DFT-r2SCAN run on Ga4Co2Zr3 [P-6, hexagonal], Mn_Co defect (next to 3 Ga and 6 Zr), site fraction 1/6 finished: lattice constant a = 6.923 Å, lattice constant c = 3.489 Å, mean distance from the doped site to its 9 nearest neighbours = 2.644 Å, change in volume per atom = 0.442 %